Simulation summary

Compound & System & Theory & Remark & Result \\
\hline
a-SiO$_2$ (1 OH per 6 Si, Si$_{36}$O$_{75}$H$_6$ supercell) & reaction Si-OH + H2 → Si-H + H2O of one molecule with one Si-OH bond, for a single site chosen for its low-energy transition state, bond length 1.62 Å, the Si under attack bound to 4 O and the departing O to 1 H and 1 Si at 114° to that bond & PBE0-D3(BJ) on r2SCAN+rVV10 geometries & the glass is a bond-switching model; the highest of 2 saddles & calculated E$_{LUMO}$ − E$_{HOMO}$ at Γ for the TS cell 6.75 eV \\
amorphous organosilicate dielectric (SiCOH) containing one -CH3 group per silicon atom (simulated as Si$_{22}$C$_{22}$O$_{33}$H$_{66}$) & reaction Si-CH3 + H2O → Si-OH + CH4 of one molecule with one Si-CH3 bond, attack on Si bonded to 3 O and 1 C, cleaving one typical 1.84 Å bond to C that carries 3 H and 1 Si, at 109°, 111° and 113° to that bond & r2SCAN+rVV10 & the glass is a bond-switching model & calculated E$_g$(Γ) before the molecule arrives 5.89 eV; calculated Γ–Γ gap of the periodic cell at the reactant-complex geometry 5.58 eV; calculated E$_{LUMO}$ − E$_{HOMO}$ at Γ for the TS cell 5.50 eV; calculated Γ–Γ gap of the periodic cell in the product configuration 5.87 eV \\
OSG (SiCOH) with two methyl groups per three Si atoms (modeled as Si$_{27}$C$_{18}$O$_{45}$H$_{54}$) & reaction Si-O + NH3 → Si-NH2 + H-O of one molecule with one Si-O bond, scission of a representative 1.61 Å bond, with 4 O around the attacked silicon and 2 Si subtending 139° at the leaving oxygen & PBE0-D3(BJ) on r2SCAN+rVV10 geometries & the glass is a bond-switching model & calculated E$_g$(Γ) before the molecule arrives 7.91 eV; calculated Γ–Γ gap of the periodic cell at the reactant-complex geometry 6.43 eV; calculated E$_{LUMO}$ − E$_{HOMO}$ at Γ for the TS cell 7.25 eV; calculated Γ–Γ gap of the periodic cell in the product configuration 7.54 eV \\
vitreous Si$_4$O$_5$N$_2$ & reaction Si-O + H2O → Si-OH + H-O of one molecule with one Si-O bond, single typical site: bond length 1.61 Å, Si under attack with 3 O and 1 N neighbors, departing O with 2 Si neighbors and a bond angle of 149° & PBE0-D3(BJ) on r2SCAN+rVV10 geometries & a learned potential made the glass & calculated E$_g$(Γ) before the molecule arrives 6.73 eV; calculated Γ–Γ gap of the periodic cell at the reactant-complex geometry 6.76 eV; calculated E$_{LUMO}$ − E$_{HOMO}$ at Γ for the TS cell 6.37 eV; calculated Γ–Γ gap of the periodic cell in the product configuration 6.62 eV \\
amorphous SiOₓ with x = 1.75 (modelled as Si40O70) & reaction Si-Si + HF → Si-F + H-Si of one molecule with one Si-Si bond, at one 2.37 Å bond picked for a low transition state, with the attacked Si bonded to 3 O and 1 Si, and the leaving Si to 3 O and 1 Si at angles of 107°, 110° and 112° to the bond & PBE0-D3(BJ) on r2SCAN+rVV10 geometries & the glass is a bond-switching model; the highest of 2 saddles; a higher saddle may lie on the way & calculated E$_{LUMO}$ − E$_{HOMO}$ at Γ for the TS cell 6.38 eV \\
P-doped silica glass (PSG, atomic P/Si = 1/8, Si$_{32}$P$_4$O$_{74}$ supercell) & reaction P-O + NH3 → P-NH2 + H-O of one molecule with one P-O bond, for one 1.56 Å bond taken as typical, with O (linking 1 P and 1 Si at 143°) displaced from the attacked P (4-fold coordinated by O) & PBE0-D3(BJ) on r2SCAN+rVV10 geometries & the glass is a bond-switching model; the highest of 2 saddles; the H passes by way of another atom; a higher saddle may lie on the way & calculated E$_{LUMO}$ − E$_{HOMO}$ at Γ for the TS cell 6.62 eV \\
H-free amorphous silicon oxycarbide with 9 at.% C (Si$_{42}$C$_{10}$O$_{64}$ model) & reaction Si-O + HCl → Si-Cl + H-O of one molecule with one Si-O bond, one site picked for a low-lying TS, d(Si–O) = 1.7 Å, ∠Si–O–Si = 125°, attacked Si bound to 3 O + 1 C, leaving O to 2 Si & PBE0-D3(BJ) on r2SCAN+rVV10 geometries & the glass is a bond-switching model & calculated E$_g$(Γ) before the molecule arrives 7.16 eV; calculated Γ–Γ gap of the periodic cell at the reactant-complex geometry 7.21 eV; calculated E$_{LUMO}$ − E$_{HOMO}$ at Γ for the TS cell 6.59 eV; calculated Γ–Γ gap of the periodic cell in the product configuration 7.42 eV \\
vitreous InGaZnO$_4$ & reaction Zn-O + HF → Zn-F + H-O of one molecule with one Zn-O bond, at one 1.99 Å bond picked for a low product, with the attacked Zn bonded to 4 O, and the leaving O to 1 Ga, 1 Zn and 1 In at angles of 100° and 116° to the bond & PBE0-D3(BJ) on r2SCAN+rVV10 geometries & a learned potential made the glass & calculated E$_g$(Γ) before the molecule arrives 3.42 eV \\
hydrogenated amorphous SiCN with 39 atomic percent hydrogen (simulated as Si$_{36}$N$_{22}$C$_{28}$H$_{54}$) & reaction Si-CH3 + H2S → Si-SH + CH4 of one molecule with one Si-CH3 bond, for one 1.85 Å bond taken as typical, with C (coordinated to 3 H and 1 Si, at 110°, 111° and 111° to the bond) displaced from the attacked Si (coordinated to 1 H, 2 N and 1 C) & r2SCAN+rVV10 & the glass is a bond-switching model & calculated E$_g$(Γ) before the molecule arrives 3.94 eV; calculated Γ–Γ gap of the periodic cell at the reactant-complex geometry 3.96 eV; calculated E$_{LUMO}$ − E$_{HOMO}$ at Γ for the TS cell 3.50 eV; calculated Γ–Γ gap of the periodic cell in the product configuration 3.97 eV \\
borophosphosilicate glass with a 3:2:14 molar ratio of boron to phosphorus to silicon (model composition Si$_{28}$B$_6$P$_4$O$_{75}$) & reaction B-O + HCl → B-Cl + H-O of one molecule with one B-O bond, single site picked for low TS energy, d(B–O) = 1.37 Å, attacked B coordination 3 O, leaving O coordination 1 B + 1 Si, ∠B–O–Si = 118° & PBE0-D3(BJ) on r2SCAN+rVV10 geometries & the glass is a bond-switching model; the attacked bond doesn't fully break & calculated E$_{LUMO}$ − E$_{HOMO}$ at Γ for the TS cell 7.14 eV; calculated Γ–Γ gap of the periodic cell in the product configuration 7.13 eV \\
vitreous HfO$_2$ & reaction Hf-O + HCl → Hf-Cl + H-O of one molecule with one Hf-O bond, at one representative 2.12 Å Hf–O bond, attacked Hf coordinated by 7 O, leaving O by 4 Hf at 97°, 103° and 104° to that bond & PBE0-D3(BJ) on r2SCAN+rVV10 geometries & a learned potential made the glass; the molecule falls apart with no barrier; the attacked bond doesn't fully break & calculated Γ–Γ gap of the periodic cell in the product configuration 6.00 eV \\
CH$_2$-bridged OSG (SiCOH) with CH$_2$ at 25% of the bridging sites (modeled as Si$_{32}$C$_{16}$O$_{48}$H$_{32}$) & reaction Si-C + H2O → Si-OH + H-C of one molecule with one Si-C bond, attack on Si bonded to 3 O and 1 C, cleaving one 1.86 Å bond to C that carries 2 H and 2 Si, at 110°, 110° and 112° to that bond, site chosen for low TS energy & PBE0-D3(BJ) on r2SCAN+rVV10 geometries & the glass is a bond-switching model & calculated E$_g$(Γ) before the molecule arrives 7.13 eV; calculated Γ–Γ gap of the periodic cell at the reactant-complex geometry 7.15 eV; calculated E$_{LUMO}$ − E$_{HOMO}$ at Γ for the TS cell 6.96 eV; calculated Γ–Γ gap of the periodic cell in the product configuration 7.16 eV \\
vitreous La$_2$Si$_2$O$_7$ & reaction La-O + H2O → La-OH + H-O of one molecule with one La-O bond, single site chosen for a low-energy product: bond length 2.36 Å, La under attack bound to 7 O, departing O bound to 3 La with angles of 109° and 110° to that bond & PBE0-D3(BJ) on r2SCAN+rVV10 geometries & a learned potential made the glass & calculated E$_g$(Γ) before the molecule arrives 6.59 eV \\
vitreous Ta$_2$O$_5$ & reaction Ta-O + NH3 → Ta-NH2 + H-O of one molecule with one Ta-O bond, scission of a representative 2.02 Å bond, with 6 O around the attacked tantalum and 2 Ta subtending 167° at the leaving oxygen & PBE0-D3(BJ) on r2SCAN+rVV10 geometries & a learned potential made the glass; the attacked bond doesn't fully break & calculated Γ–Γ gap of the periodic cell in the product configuration 5.40 eV \\
vitreous Al$_2$O$_3$ & reaction Al-O + H2O → Al-OH + H-O of one molecule with one Al-O bond, one representative bond, d(Al–O) = 1.78 Å, forming ∠Al–O–Al = 129° and 136°, attacked Al bound to 5 O, leaving O to 3 Al & PBE0-D3(BJ) on r2SCAN+rVV10 geometries & a learned potential made the glass & calculated E$_g$(Γ) before the molecule arrives 6.23 eV; calculated Γ–Γ gap of the periodic cell at the reactant-complex geometry 6.26 eV \\
amorphous SiOₓ with x = 1.5 (modelled as Si44O66) & reaction Si-O + HF → Si-F + H-O of one molecule with one Si-O bond, at one 1.65 Å bond picked for a low transition state, with the attacked Si bonded to 3 O and 1 Si, and the leaving O to 2 Si at an angle of 136° to the bond & r2SCAN+rVV10 & the glass is a bond-switching model & calculated E$_g$(Γ) before the molecule arrives 3.04 eV; calculated Γ–Γ gap of the periodic cell at the reactant-complex geometry 3.03 eV; calculated Γ–Γ gap of the periodic cell in the product configuration 3.04 eV \\
vitreous HfSiO$_4$ & reaction Si-O + H2 → Si-H + H-O of one molecule with one Si-O bond, scission of a representative 1.61 Å bond, with 4 O around the attacked silicon and 2 Si subtending 136° at the leaving oxygen & PBE0-D3(BJ) on r2SCAN+rVV10 geometries & a learned potential made the glass; the attacked bond doesn't fully break & calculated Γ–Γ gap of the periodic cell in the product configuration 6.49 eV \\
amorphous MgSiO3 & reaction Si-O + H2O → Si-OH + H-O of one molecule with one Si-O bond, at one 1.61 Å bond picked as typical, with the attacked Si bonded to 4 O, and the leaving O to 1 Si and 3 Mg at angles of 82°, 99° and 113° to the bond & r2SCAN+rVV10 & a learned potential made the glass; the attacked bond doesn't fully break & calculated E$_{LUMO}$ − E$_{HOMO}$ at Γ for the TS cell 4.27 eV; calculated Γ–Γ gap of the periodic cell in the product configuration 4.27 eV \\
a-SiOCN containing 11 at.% H (Si$_{40}$O$_{40}$N$_{18}$C$_{10}$H$_{14}$ cell) & reaction Si-N + HF → Si-F + H-N of one molecule with one Si-N bond, at a representative 1.77 Å Si–N bond, attacked Si coordinated by 1 O, 2 N and 1 C, leaving N by 3 Si at 107° and 122° to the bond & r2SCAN+rVV10 & the glass is a bond-switching model & calculated E$_g$(Γ) before the molecule arrives 4.68 eV \\
vitreous HfAl$_2$O$_5$ & reaction Al-O + HF → Al-F + H-O of one molecule with one Al-O bond, single 1.85 Å bond picked for low TS energy, attacked Al 5-fold coordinated by O, leaving O 3-fold coordinated by Al with its other bonds at 95° and 125° to this one & PBE0-D3(BJ) on r2SCAN+rVV10 geometries & a learned potential made the glass; the molecule falls apart with no barrier; the attacked bond doesn't fully break & calculated Γ–Γ gap of the periodic cell in the product configuration 6.40 eV \\
vitreous ZrSiO$_4$ & reaction Zr-O + H2O → Zr-OH + H-O of one molecule with one Zr-O bond, single 2.07 Å bond picked for low TS energy, attacked Zr 5-fold coordinated by O, leaving O 3-fold coordinated by Zr with its other bonds at 99° and 155° to this one & PBE0-D3(BJ) on r2SCAN+rVV10 geometries & a learned potential made the glass & calculated E$_g$(Γ) before the molecule arrives 6.17 eV; calculated Γ–Γ gap of the periodic cell at the reactant-complex geometry 6.20 eV \\
a-C:H with a hydrogen content of 36 at.% (simulation cell C$_{96}$H$_{54}$) & reaction C=C + H2O → C(OH)-CH of one molecule with one C=C bond, at one 1.33 Å bond picked as typical, with the attacked C bonded to 3 C, and the double bond's other C to 3 C at angles of 108° and 125° to the bond & PBE0-D3(BJ) on r2SCAN+rVV10 geometries & the glass is a bond-switching model & calculated E$_g$(Γ) before the molecule arrives 4.30 eV; calculated Γ–Γ gap of the periodic cell at the reactant-complex geometry 4.31 eV; calculated Γ–Γ gap of the periodic cell in the product configuration 4.26 eV \\
hydrogenated amorphous SiCN with 21 atomic percent hydrogen (simulated as Si$_{46}$N$_{32}$C$_{26}$H$_{28}$) & reaction Si-C + H2O → Si-OH + H-C of one molecule with one Si-C bond, attack on Si bonded to 2 N and 2 C, cleaving one 1.92 Å bond to C that carries 1 H and 3 Si, at 84°, 111° and 113° to that bond, site chosen for low TS energy & PBE0-D3(BJ) on r2SCAN+rVV10 geometries & the glass is a bond-switching model; this glass's gap and easiest reactions may be those of defects; the highest of 2 saddles; a higher saddle may lie on the way & calculated E$_{LUMO}$ − E$_{HOMO}$ at Γ for the TS cell 2.81 eV \\
hydrogenated amorphous silicon carbide (SiC:H) with 42% H (modelled as Si40C44H60) & reaction Si-H + HF → Si-F + H2 of one molecule with one Si-H bond, at one 1.49 Å bond picked as typical, with the attacked Si bonded to 2 H and 2 C, and the leaving H to 1 Si & PBE0-D3(BJ) on r2SCAN+rVV10 geometries & the glass is a bond-switching model & calculated E$_g$(Γ) before the molecule arrives 4.32 eV; calculated Γ–Γ gap of the periodic cell at the reactant-complex geometry 4.32 eV; calculated E$_{LUMO}$ − E$_{HOMO}$ at Γ for the TS cell 4.31 eV; calculated Γ–Γ gap of the periodic cell in the product configuration 4.32 eV \\